Simulation summary

| Crystal | Space group | System | Theory | Heat of formation [eV atom⁻¹] | expt. |
|---|---|---|---|---|---|
| double perovskite Ba2YNbO6 | - | - | r2SCAN meta-GGA | -3.4 | - |
| ErUN2 | #123 | - | r2SCAN meta-GGA | -1.8 | - |
| ZrNi4In | #216 | - | r2SCAN meta-GGA | -0.4 | - |
| La2PtO4 | #64 | - | r2SCAN meta-GGA | -2.8 | - |
| Dy3Co3Zn | #63 | - | r²SCAN+rVV10 | -0.2 | - |
| Be15Ge16SbP32 | #81 | - | r2SCAN meta-GGA | -0.3 | - |
| Hf16Ti16C32F | R3m | no spin | r2SCAN meta-GGA | -0.9 | - |
| Fe6Si2B | P-62m | - | r2SCAN meta-GGA | -0.3 | - |
| CaV2O6 | Pbcn | - | r2SCAN meta-GGA | -2.8 | CaV2O6 (C2/m): formation enthalpy = -2329.3 kJ/mol (single crystal, 298 K) |
| AgCdInSe3 | Cc | - | r²SCAN+rVV10 | -0.6 | - |
| Pd2Si | I4/mmm | - | r2SCAN meta-GGA | -0.6 | Pd2Si (P-62m): formation enthalpy = -240.2 kJ/mol |
| Mn11Pb8 | Pnma | - | r2SCAN meta-GGA | 0.2 | - |
| Ru5Rh4 | #139 | - | DFT (PBEsol) | 0.0 | - |
| scheelite-type BaMoO4 | - | - | r²SCAN+rVV10 | -2.8 | formation enthalpy = -2.663 eV/atom (298 K) |
| Li4Ni2Si3O10 | C2/c | - | r²SCAN+U | -2.5 | - |
| BaPtZn | #62 | - | r2SCAN meta-GGA | -0.7 | - |
| trigonal GeSb2Te4 | - | - | r²SCAN+rVV10 | -0.1 | formation enthalpy = -79.14 kJ/mol, or -0.1172 eV/atom (layered tetradymite-like, 298 K, silver-saturated, extrapolated from 455-505 K, EMF of galvanic cells) |
| YRhGe | #62 | - | r2SCAN meta-GGA | -1.1 | - |
| Zr27SbTe26 | #187 | ISPIN = 1 | r2SCAN meta-GGA | -1.0 | - |
| Rb2Cd5As4 | Cmcm | - | r2SCAN meta-GGA | -0.4 | - |
| inverse perovskite Ca3TlN | - | - | DFT (PBEsol) | -0.7 | - |
| CoSi31B16P16 | C2 | - | r2SCAN meta-GGA | -0.2 | - |
| Ca2RhZn3 | #166 | - | r2SCAN meta-GGA | -0.4 | - |
| ScB3O6 | #72 | - | HSE06 hybrid DFT | -2.8 | - |